DFT results

compound  system  functional  remark  result
Ge(100)-(2×1), with one H on each dimer atom  etch step (*Ge)2(*GeH)Ge(OH) + H2O(g) + NH3(g) → (*Ge)(*GeH)Ge(OH)2 + *GeH + NH3(g) (H2O breaking the Ge-Ge back bond, with NH3 as the proton's relay), 1.28 nm² cell  HSE06-D3(BJ)//r2SCAN+rVV10  its k-points omit Γ, so the gap may be too wide  lowest unoccupied energy level of the slab relative to vacuum after the reaction step and removal of any gaseous product -3.52 eV
α-cristobalite SiO2(101) with 4.9 single silanols per nm²  reaction O-WF5* + HCOOH → O-WF4(O2CH)* + HF (co-reactant's ligand exchange; following O-H* + WF6 → O-WF5* + HF; the grafted W is bonded to one O of the surface), 1.63 nm² cell  HSE06-D3(BJ)//r2SCAN+rVV10  -  energy of the slab's lowest unoccupied state relative to the vacuum level after reaction and removal of any gas-phase product -4.89 eV